Computed values

| Crystal | Space group | System | Theory | Remark | Result |
|---|---|---|---|---|---|
| otherwise hydrogen-covered silicon (001)-(2×1) surface | - | reaction Cl* + H* → HCl(g) (recombinative desorption) at neighbouring atoms of two dimers in one row (Si-Cl and Ge-H), 2.36 nm² simulation cell | r²SCAN+rVV10 | - | zero-point energy correction to the reaction energy to the separated products -0.07 eV |
| elementary step Al(CH3CH(CH2)CH3)2(Me-amd)* → Al(CH3CH(CH2)CH3)(Me-amd)* + CH3CH(CH2)CH3* over IrAl(110) with mixed Al/Ir termination | - | Me-amd: N,N'-dimethylacetamidinate | RPBE//rev-vdW-DF2 | - | intrinsic activation energy of the surface step, from the adsorbed reactant 0.20 eV; TS energy vs. gas-phase reactant 0.28 eV |
| amorphous HfO2 with 6.7 OH per 100 Å² of surface | - | reaction [C2H3O2]* + Ru(EtCp)2 → EtCp* + [C2H3O2]Ru(EtCp)* (Ru(EtCp)2 = bis(ethylcyclopentadienyl)ruthenium) at a full inhibitor layer of acetic acid (bound by AcOH + OH* → C2H3O2* + H2O; 6.7 per nm²), less one molecule per cell,, 1.19 nm² periodic slab model | rev-vdW-DF2//r²SCAN+rVV10 | not checked against measurements; from a constrained structure, not a true saddle; one patch of a glass that a learned potential made | ETS relative to the separated reactants 4.01 eV; activation energy Ea referenced to the adsorbed state 4.61 eV |
| the gas-phase dissociative ionization e⁻ + IrMeCl3 → IrMeCl2⁺ + Cl + 2 e⁻ | - | - | B2GP-PLYP-D3(BJ)//ωB97X-D3(BJ) | not checked against measurements; a ground state's spin is unsure | thermodynamic energy threshold E_thr at 0 K 11.72 eV |
| Ru(0001) with subsurface interstitial H | - | least tightly bound of 9 adsorbed H per cell (15.7 per nm²), incorporated at its most favorable site 2.15 to 4.3 Å into the slab, with the others kept on the surface | r²SCAN+rVV10 on rescaled rev-vdW-DF2 geometries | the same calculation in rev-vdW-DF2 missed its lab check on pure metals | relative energy vs. surface H 0.88 eV |
| C | Fd-3m | interstitial O, charge 0, C2 symmetry, further mode above the host's phonon bands: the highest of 2, largest on a C with 4 C as neighbours | r2SCAN | - | harm. freq. 1450 cm^-1 |
| interstitial C near the interface of SiO2 on 4H-SiC(11-20) | - | 0.9 Å into the amorphous SiO2 from interface 1, bonded to 1 C + 1 O at charge +2, bonded to 1 O at charge -2 | HSE06 | one site in one model; includes a wider rearrangement of the stack; the defect moves or rebonds away from this site; this method missed its lab check | effective Hubbard correlation energy U of the defect at charge +1 -0.96 eV |
| gas-phase abstraction Ru(chd)(CO)3 + H → Ru(cyclo[CH2CHCHCHCHCH])(CO)3 + H2 | - | chd: 1,3-cyclohexadiene | ωB97X-D3(BJ) | - | entropy of the doublet transition state relative to the separated reactants at 298 K and 1 bar -90.5 J/(mol K); ΔZPE‡ (doublet, relative to separated reactants) -6.9 kJ/mol |
| a-In-Ga-Zn-O (In:Ga:Zn = 3:2:1) containing an O_i defect | - | peroxide dumbbell when relaxed at charge 0, O–In bonds of 2.13/2.27 Å at one end and 2.23/2.25/2.34 Å at the other | HSE06 | a learned potential made the glass; not checked against measurements, and a related check on crystals missed; a single hole may be bound too weakly; one site in one model | E_CBM - E(0/-1) 0.66 eV; E_CBM - E(-1/-2) 1.33 eV; E(0/-1) - E_VBM 1.80 eV; E(-1/-2) - E_VBM 1.13 eV |
| a-SiO2 functionalized with OH at 4.1 groups/nm² | - | Hf atom (in C6H16HfN2; bonded to 2 N, and to 2 O of the surface) of the adsorbed product of the step O-H* + O-Hf(NEtMe)3* → (O)2Hf(NEtMe)2* + HNEtMe (earlier: Hf(NEtMe)4 binds at O-H and loses NEtMe as HNEtMe), at a coverage of 0.69/nm² | PBEsol ΔSCF on r²SCAN+rVV10 geometries | not checked against measurements; one small patch, and a learned potential made the glass; the surface is metastable, as it has a lower form; the product may have lower forms; less sure for a transition metal in a compound | Hf 4f7/2 BE shift (ref. Hf bound to 4 N in gaseous TEMAH) 1.35 eV |
| HF-mediated Ge–O bond scission in the GeO2 model cluster Ge(OH)F2-OGe(OH)3 in water | - | 3 extra explicit H2O, [etchant] = 1 M, associative pathway | PBE0-D3(BJ)/SMD//B3LYP-D4 | this method missed its lab check | largest free energy barrier at 25 °C measured from the reactants or any preceding on- or off-pathway minimum 36.4 kJ/mol; base-10 logarithm of the per-bond Eyring rate in s⁻¹ at 25 °C and an etchant concentration of 1 mol L⁻¹ 6.4 |
| gas-phase reaction TeH(SiMe3) → TeH + SiMe3 | - | - | r²SCAN-D4//PBE0-D3(BJ) | spin-orbit coupling is treated only roughly | bond dissociation energy at 298 K (as an enthalpy) 269.7 kJ/mol |
| interstitial H atom near the interface of a SiO2 layer on Si(110) | - | 0.0 Å from interface 2 into the Si, q = +1: bonded to 1 O, q = -1: bonded to 1 Si | r2SCAN | one site in one model; a metastable level in HSE06; the same calculation in HSE06 missed its lab check | Et − Ev (0/-1), Si 0.35 eV |
| clean Si(001) 2×1 | - | reaction H2O(g) → OH* + H* (dissociative adsorption) at neighbouring atoms of two dimers in one row (bare Si and bare Si), 2.36 nm² simulation cell | transition-state theory on rev-vdW-DF2//r²SCAN+rVV10 | r2SCAN+rVV10 missed its lab check on barriers; the path was followed in a higher electronic state | log10 of the number of barrier crossings per second per free site from the gas at 1 Torr, 800 °C 4.6; log10 of the number of barrier crossings per second per free site from the gas at 1 Torr, 1000 °C 4.3; log10 of the rate constant in s⁻¹ from the adsorbed state at 400 °C 11.4; log10 of the rate constant in s⁻¹ from the adsorbed state at 600 °C 11.6; log10 of the rate constant in s⁻¹ from the adsorbed state at 800 °C 11.8; log10 of the rate constant in s⁻¹ from the adsorbed state at 1000 °C 11.9 |
| Si32C16O48H32 model of organosilicate glass (SiCOH) in which one bridge in four is CH2 | - | reaction Si-O + HF → Si-F + H-O of one molecule with one Si-O bond, for one 1.63 Å Si–O bond selected for low transition-state energy, attacked Si coordinated by 3 O and 1 C, leaving O by 2 Si, Si–O–Si angle 138° | r²SCAN+rVV10 | this method missed its lab check on reaction energies; the glass is a bond-switching model | free energy change of the reaction at 25 °C with every gaseous species at 1 bar 0.04 eV; free energy change of the reaction at 400 °C with every gaseous species at 1 bar 0.60 eV; free energy change of the reaction at 900 °C with every gaseous species at 1 bar 1.31 eV |
| gaseous AlFBr2 | - | name: dibromofluoroaluminium | ωB97M-V without VV10//ωB97X-D3(BJ) | - | magnitude of the dipole moment 0.65 D |
| Ta(NH2)(HF)F/ε-TaN(10-11) (N-terminated surface) | - | - | rev-vdW-DF2 | - | adsorbate net charge from Bader charge analysis 0.50 e; work function shift on adsorption at 1 adsorbate per 1.12 nm² 0.26 eV; upper end of the adsorbate's harmonic vibrational spectrum 3413 cm^-1 |
| surface reaction CH2CH_ads → CH2C_ads + H_ads on CoSi2(110), Co/Si termination | - | - | rev-vdW-DF2 | this method missed its lab check | intrinsic activation energy of the surface step, from the adsorbed reactant 1.28 eV |
| Sm-doped tetragonal (P42/nmc) Hf0.5Zr0.5O2 with Sm on 12.5% of cation sites and compensating vacancies on 3.12% of O sites | - | fully relaxed, single Hf14Zr14Sm4O62 SQS | HSE06 on r²SCAN+rVV10 geometries | not checked against measurements; the polar phase is strongly distorted; the tetragonal cell is distorted, and is tetragonal only on average; nearer to cubic than to tetragonal; 4f levels left out | E_HOMO − E_HOMO(polar Pca2_1 phase), anion-aligned -0.10 eV; lowest unoccupied level relative to that of the polar Pca21 phase, aligned at the anions 0.19 eV |
| gaseous Nb(OH)3⁻ | - | anion of: trihydroxoniobium | ωB97M-V//ωB97X-D3(BJ) | - | lowest-energy spin multiplicity 2 |
| solution-phase reaction SiF3(OB(OH)2) + H3PO4 = SiF3(OP(O)(OH)2) + B(OH)3 (as written, in water) | - | solutes in molecular (undissociated) form, 1 M in pure water, implicit solvation only | PBE0-D3(BJ)/SMD//B3LYP-D4 | checked against only a few measurements | Gibbs free energy change for the reaction at 25 °C 8.6 kJ/mol |
| gas-phase reaction [CuCl]2 → 2 CuCl | - | - | PBE0-D3(BJ) | not checked against measurements | 298 K dissociation enthalpy 208.7 kJ/mol; ΔS(298 K, 1 bar) for the reaction 139 J/(mol K) |
| the aqueous cleavage of the Si-O bond of Si(OH)2-O in the ring Si(OH)2O(SiH2O)3 (a cluster model of SiO2) by OH⁻ | - | 3 further explicit waters, etchant at 1 mol/L, associative path | ωB97M-V/C-PCM//B3LYP-D4 | this method missed its lab check; the change with temperature is unreliable | base-10 logarithm of the per-bond Eyring rate in s⁻¹ at 80 °C and an etchant concentration of 1 mol L⁻¹ 3.9 |
| polar orthorhombic (Pca21) ZrO2 with Ti on 6.25% of the cation sites | - | clamped to the polar phase's (111) plane at -2% biaxial strain, in its own lowest orientation, one quasi-random Zr30Ti2O64 cell | r²SCAN+rVV10 | not checked against measurements | smallest pseudocubic lattice constant 5.011 Å; intermediate pseudo-cubic cell parameter 5.025 Å; largest pseudocubic lattice parameter 5.215 Å |